Simulation summary

amorphous oxide with a metal composition of In:Ga:Zn = 5:1:6, O atom (bonded to 1 In, 1 Ga and 2 Zn; 3.50 Å from the defect) at an O vacancy (charge +2; the missing O was bonded to 1 In and 3 Zn; nearest metals Zn at 2.0 Å, In at 2.3 Å, Zn at 2.4 Å, Zn at 2.5 Å and In at 3.6 Å); DFT (r2SCAN) (remark: not checked against measurements; a learned potential made the glass; without the cell's charged background, about 0.2 eV higher per unit of positive charge; with the core hole its sign may differ); ΔEB(O 1s, initial state) with respect to the pristine-film O average 0.36 eV; O 1s binding energy shift without final-state effects, relative to the same atom in the absence of the defect 0.17 eV
amorphous Si3N4, surface groups: 4.3 NH2/nm² + 4.3 NH/nm², reaction C6H4N3* + H* → benzotriazole at a full inhibitor layer of benzotriazole (bound by benzotriazole + NH2* → C6H4N3* + NH3; 3.4 per nm²), 1.16 nm² cell; transition-state theory on ωB97M-V//r2SCAN+rVV10 (remark: r2SCAN+rVV10 missed its lab check on layers' densities and losses; its edge-sharing tetrahedra may be unusually reactive; one patch of a glass that a learned potential made; the loss may only thin the layer; the products lie above the transition state; the saddle may be that of another motion; the slab has a lower form); log10 of the net rate per site in s⁻¹ at 150 °C, ignoring competing reactions -30.6; log10 of the net rate per site in s⁻¹ at 250 °C, ignoring competing reactions -21.4; log10 of the net rate per site in s⁻¹ at 350 °C, ignoring competing reactions -15.2; log10 of the net rate per site in s⁻¹ at 450 °C, ignoring competing reactions -10.8
the reaction RuO2* → RuO* + O* on Ru(0001) precovered with 3.9 O per nm², 1.02 nm² cell; r2SCAN+rVV10//rev-vdW-DF2 (remark: the same calculation in rev-vdW-DF2 missed its lab check on clean surfaces' barriers; the layer rearranges into a higher form than its reference, and a lower one may exist; any barrier to entering the layer is left out); ETS − E(gas-phase reactant) -4.12 eV
dissociative electron attachment to gas-phase RuFCl2 yielding Cl⁻ and RuFCl; r2SCAN-D4//ωB97X-D3(BJ) (remark: not checked against measurements); 0 K thermochemical threshold energy -0.77 eV
the reaction Ni(CO)4* → Ni(CO)3* + CO* on Ni/Si-terminated NiSi(111) precovered with 2.6 H per nm², 1.16 nm² cell; r2SCAN+rVV10//rev-vdW-DF2 (remark: the same calculation in rev-vdW-DF2 missed its lab check on clean surfaces' barriers; only an estimate, as no saddle converged); ETS − E(gas-phase reactant) -1.00 eV
gaseous Rh(SiH3)(CO)3, name: tricarbonyl(silyl)rhodium; ωB97M-V without VV10//ωB97X-D3(BJ) (remark: not checked against measurements); static isotropic electronic polarizability α_iso 16.6 Å^3
decomposition of surface-bound CH3CHOH to surface-bound CH2CHOH and hydrogen adatom on W(110); r2SCAN+rVV10//rev-vdW-DF2 (remark: the same calculation in rev-vdW-DF2 missed its lab check); activation energy (Ea) relative to the adsorbed reactant state 0.32 eV
otherwise hydrogen-terminated Si(001) 2x1 surface, reaction SiH3CH3(g) → SiH2CH3* + H* (dissociative adsorption) at the two atoms of one dimer (bare Ge and bare Ge), 2.36 nm² cell; rev-vdW-DF2//r2SCAN+rVV10 (remark: not checked against measurements); ΔE_ads before reaction (negative if bound) -0.41 eV; reaction energy from separated reactants to product -1.56 eV
non-crystalline Al2O3 with 7.2 surface OH groups per square nanometer, reaction O-H* + AlMe2(OiPr) → O-AlMe(OiPr)* + CH4 (AlMe2(OiPr) = isopropoxodimethylaluminium), 1.11 nm² cell; r2SCAN+rVV10 (remark: one patch of a glass that a learned potential made; the slab has a lower form); Bader partial charge on the reacting Al atom in the transition-state structure 2.48 e; Bader partial charge on the reacting C atom in the transition-state structure -0.66 e
gas-phase reaction W(CF3)Cl5 → WCl5 + CF3; a collision-limit estimate on CCSD(T)//PBE0-D3(BJ) (remark: not checked against measurements; spin-orbit coupling is treated only roughly); maximum possible log10 k∞ at 200 °C, k∞ in s⁻¹ 9.6; maximum possible log10 k∞ at 300 °C, k∞ in s⁻¹ 11.3; maximum possible log10 k∞ at 400 °C, k∞ in s⁻¹ 12.4
F–Y pair (neutral atoms, isolated), lowest electronic state found, spin-unrestricted; scalar-relativistic ωB97M-V (remark: unlike r2SCAN's); net number of unpaired electrons at 0.3 Å 2; net number of unpaired electrons at 0.35 Å 2; net number of unpaired electrons at 0.4 Å 2; net number of unpaired electrons at 0.45 Å 2; net number of unpaired electrons at 0.5 Å 2; net number of unpaired electrons at 0.6 Å 2
non-crystalline HfO2 with 6.7 surface OH groups per square nanometer, reaction O-[C5H13O2Si]* + Hf(OtBu)4 → O-Hf(OtBu)3* + [C5H13O2Si]OtBu* (Hf(OtBu)4 = tetrakis(tert-butoxo)hafnium) at a full inhibitor layer of trimethoxy(propyl)silane (bound by Si(nPr)(OMe)3 + H* → SiC5H13O2* + CH4O; 2.5 per nm²), 1.19 nm² cell; HSE06-D3(BJ)//r2SCAN+rVV10 (remark: not checked against measurements; a higher saddle may lie on the way; an unconfirmed saddle; crowded by its periodic images; one patch of a glass that a learned potential made); ΔE‡ (from the adsorbed state) 3.40 eV
Ir(CH2CCH2)(CO)3* fragmentation step giving Ir(CO)3* + CH2CCH2* on an Ir(111) slab; rev-vdW-DF2 (remark: this method missed its lab check; a lower path, on which other bonds change too, may exist); activation energy (Ea) relative to the adsorbed reactant state 0.92 eV
pseudomorphic Al0.25Ga0.75As/GaAs(001), model's 12 Al atoms bonded to four As in the Al0.25Ga0.75As in a stack; PBEsol on HSE06 geometries (remark: atoms' shifts narrowly missed their lab check; one small model of the interface; the alloy is an ordered stand-in; the frozen core made Al's shifts 12% off in test molecules); mean initial-state Al 2p binding energy shift relative to the average in the Al0.25Ga0.75As interior 0.00 eV; minimum aluminum 2p binding energy shift excluding final-state effects, measured from the average line inside the Al0.25Ga0.75As 0.00 eV; maximum initial-state Al 2p binding energy shift relative to the average line inside the Al0.25Ga0.75As 0.00 eV
Y-O bond breaking by H2O2(aq), without O-O scission, in Y2O3 modeled as an Y(OH)2(H2O)-OY(OH)2(H2O) cluster, 3 further explicit waters, etchant at 1 mol/L, an alternative to the lowest path found, a path on which the metal first binds the new group; ωB97M-V/SMD//B3LYP-D4 (remark: this method missed its lab check; the metal has fewer neighbors than in many solids, so may react far more easily than its film; the metal may hold too few waters; ωB97M-V's barriers on metals are below measured ones; forms with a further bridge, which can be much lower, were left out); Gibbs free energy barrier at 25 °C (largest rise from the reactants or any preceding minimum) 55.4 kJ/mol
BH3 adsorbed on the clean RuAl(110) surface, coverage 1.00 per nm², intact; vdW-DF2 (remark: partly dissociated, with a bond stretched by over 18%); shortest bond from adsorbate B to surface Ru 2.29 Å
the gas-phase reaction AsH2(vinyl) → AsH + C2H4; PBE0-D3(BJ) (remark: not checked against measurements); ΔH(298 K) of reaction 131.6 kJ/mol; ΔS(298 K, 1 bar) for the reaction 133 J/(mol K)
interstitial O near the interface of amorphous HfO2 on amorphous InGaZn4O7, 1.2 Å into the amorphous HfO2 from interface 1, bonded to 2 O at charge +2, bonded to 2 Hf + 1 Zn at charge -2; DFT (r2SCAN) (remark: one site in one model; the glass itself may hold the carrier; includes a wider rearrangement of the stack; the defect moves or rebonds away from this site; the same calculation in HSE06 missed its lab check); 0/-2 CTL referenced to the VBM of amorphous InGaZn4O7 0.97 eV
bixbyite indium oxide (space group Ia-3), argon interstitial, in the lowest form on its migration path; DFT (PBEsol) (remark: not checked against measurements); lowest principal elastic dipole moment at charge 0 (positive sign: defect expands the lattice) 10.4 eV; second-largest principal component of the elastic dipole tensor for charge state 0 (positive if the defect expands the lattice) 26.0 eV; largest principal value of the elastic dipole tensor in charge state 0 (positive for lattice expansion) 26.0 eV
regular Si-O bond near the interface of HfO2/SiO2 on Si0.75Ge0.25(001) strained to Si, 0.5 Å into the amorphous SiO2 from interface 1, the upper (001) face of Si0.75Ge0.25 against SiO2, total charge 0, reaction: Si-O + HF → Si-F + H-O; DFT (r2SCAN) (remark: one path at one site in one model; only H's modes are counted, with one too many at the saddle; not checked against measurements); vibrational zero-point term in the forward activation barrier for ¹H -0.075 eV; ZPE correction to Ea,fwd with D in place of H -0.053 eV; ZPVE correction to the reverse reaction barrier with H -0.086 eV; zero-point vibrational energy correction to the reverse activation barrier, deuterium isotope -0.061 eV; reaction-energy shift from zero-point motion for ¹H 0.011 eV; zero-point energy contribution to ΔE of reaction, with deuterium 0.008 eV
non-crystalline SiO2 with 4.1 surface OH groups per square nanometer, (cyclopentadienyl)trimethoxohafnium adsorbed on a full inhibitor layer of (dimethylamino)trimethylsilane (bound by SiMe3(NMe2) + H* → SiC3H9* + C2H7N; 2.8 per nm²), less one molecule per cell,, 1.45 nm² cell, gas at 10 Pa; transition-state theory on ωB97M-V//r2SCAN+rVV10 (remark: not checked against measurements; one patch of a glass that a learned potential made; the slab has a lower form; with estimated vibrations); log10 of the equilibrium fractional coverage by the intact molecule at 250 °C, ignoring reactions -7.2
the intermediate in the aqueous cleavage of the Si-N bond of Si(OH)3-N(SiH3)2 (a cluster model of silicon nitride) by HF with HCl, 3 further explicit waters, etchant at 1 mol/L, its parts already together, associative path; at this point: adduct; ωB97M-V/SMD//B3LYP-D4; bond order (Wiberg) of the Si–N linkage to the departing fragment 0.38; q_IAO(central Si) 1.90 e; leaving N atom charge (IAO) -1.11 e; new-bond Si–F Wiberg index 0.53
elementary step C2H5* + * → CH3* + CH2* on tetragonal WSi2(112) with Si termination; rev-vdW-DF2 (remark: not checked against measurements; the surface itself rearranges); energy of reaction with all species adsorbed separately -0.06 eV
gaseous SbI2⁺, singlet, cation of: antimony diiodide; ωB97X-D3(BJ); Sb(center)–I(ligand) distance 2.568 Å; I-Sb-I bond angle 102 °